When CH2ClI (space group No. 33) is calculated with r²SCAN+rVV10, the formation enthalpy is -0.13 eV/atom.
We ran r2SCAN on NiZnSb (space group No. 216) and found that its formation enthalpy is -0.24 eV/atom.
When Na3LaHo2Se6 (space group C2/m) is calculated with r²SCAN+rVV10, the formation enthalpy is -1.99 eV/atom.
We ran r2SCAN on Li4SnSe4 (space group No. 62) and found that its formation enthalpy is -1.12 eV/atom.
We ran r²SCAN+U+rVV10 on Cs3TlFe2Cl8 (space group No. 5) and found that its formation enthalpy is -1.67 eV/atom.
We ran r2SCAN on V6Fe5Ni (space group Immm) and found that its formation enthalpy is -0.05 eV/atom.
We ran r2SCAN on Tl4InF5 (space group No. 79) and found that its formation enthalpy is -1.84 eV/atom.
We ran r²SCAN+rVV10 on YSnTe (space group No. 129) and found that its formation enthalpy is -1.15 eV/atom.
When KBeCrO3 (space group No. 11) is calculated with r²SCAN+U, the formation enthalpy is -2.41 eV/atom.
When Na2SiP2 (space group No. 72) is calculated with r2SCAN, the formation enthalpy is -0.53 eV/atom.
When Sr2SeBr2F (space group No. 72) is calculated with r²SCAN+rVV10, the formation enthalpy is -2.65 eV/atom.
When TaPd8Al2 (space group No. 12) is calculated with r2SCAN, the formation enthalpy is -0.60 eV/atom.
When Ac2AlN3 (space group No. 64) is calculated with r2SCAN, the formation enthalpy is -1.44 eV/atom.
We ran r2SCAN on Ni3Cu (space group No. 65) and found that its formation enthalpy is 0.04 eV/atom.
When Na2PoO2(OH)4 (space group No. 15) is calculated with r²SCAN+rVV10, the formation enthalpy is -1.21 eV/atom.
We ran r2SCAN on Li2ZnGeF6 (space group No. 146) and found that its formation enthalpy is -2.61 eV/atom.
When PtSc6S4 (space group No. 63) is calculated with r2SCAN, the formation enthalpy is -1.82 eV/atom.
We ran r²SCAN+rVV10 on ordered Cs0.6Na0.4Br (space group No. 71) and found that its formation enthalpy is -1.93 eV/atom.
We ran r2SCAN on VFeNiPt (space group No. 119) and found that its formation enthalpy is -0.32 eV/atom.
When SrNi4Ga6 (space group No. 187) is calculated with r2SCAN, the formation enthalpy is -0.39 eV/atom.
When La8GaAl2 (space group C2/m) is calculated with r2SCAN, the formation enthalpy is -0.29 eV/atom.
We ran r2SCAN on HfNbAu6 (space group No. 12) and found that its formation enthalpy is -0.24 eV/atom.
We ran r²SCAN+rVV10 on MnPa2S6 (space group No. 58) and found that its formation enthalpy is -1.56 eV/atom.
We ran r²SCAN+U on CuCdGe2O6 (space group No. 15) and found that its formation enthalpy is -1.57 eV/atom.
When La2PtSi3 (space group Fmmm) is calculated with r2SCAN, the formation enthalpy is -1.10 eV/atom.
When Cu5AlSi2 (space group No. 55) is calculated with r2SCAN, the formation enthalpy is -0.04 eV/atom.
When Ag4InGa2 (space group P1) is calculated with r2SCAN, the formation enthalpy is 0.03 eV/atom.
When Cr2N (space group No. 14) is calculated with r2SCAN, the formation enthalpy is -0.43 eV/atom. In experiments on Cr2N (P-31m), the formation enthalpy is -30.8 kcal/mol, or -0.445 eV/atom (298.15 K, combustion calorimetry).
When CsMn2F6 (space group No. 74) is calculated with r²SCAN+U, the formation enthalpy is -2.97 eV/atom.
We ran r2SCAN on GeS (space group P42/mnm) and found that its formation enthalpy is -0.16 eV/atom. As measured, GeS (orthorhombic, Pnma) has a formation enthalpy of -69 kJ/mol, or -0.358 eV/atom.
When Y2PdAl6Si4 (space group No. 166) is calculated with r2SCAN, the formation enthalpy is -0.50 eV/atom.
When Na9LuSi4S12 (space group No. 5) is calculated with r2SCAN, the formation enthalpy is -1.34 eV/atom.